DFT results

Formula, Symmetry, Case, Theory, Remark, Effective formation energy at low temperature (stoichiometric crystal) [eV]
YSi, Cmcm, Si vacancy, RPBE + dilute-defect thermodynamics, not checked against measurements; it's magnetic in only some functionals, 1.93
Al-Lu compound Al2Lu, Fd-3m, Al vacancy (V_Al), PBEsol + dilute-defect thermodynamics, not checked against measurements, 1.62
Re-Al compound Re2Al, I4/mmm, Al-on-Re antisite (Al_Re), RPBE + dilute-defect thermodynamics, not checked against measurements, 1.30
Al-Ni compound Al3Ni, Pnma, Al-on-Ni antisite (Al_Ni), PBEsol + dilute-defect thermodynamics, not checked against measurements, 1.62
Pd-Al compound Pd2Al3, P-3m1, "Pd-on-Al antisite (Pd_Al), Al sublattice, 2d sites", RPBE + dilute-defect thermodynamics, not checked against measurements, 2.05
Al-Mo compound Al8Mo3, C2/m, "Al-on-Mo antisite (Al_Mo), 2a sublattice of Mo, cell setting with β = 101°", RPBE + dilute-defect thermodynamics, not checked against measurements, 2.71
MoSi2, I4/mmm, Si vacancy, RPBE + dilute-defect thermodynamics, not checked against measurements; may not be converged with the cell's size, 2.17
lutetium monosilicide (LuSi), Cmcm, Si vacancy (V_Si), PBEsol + dilute-defect thermodynamics, not checked against measurements, 2.26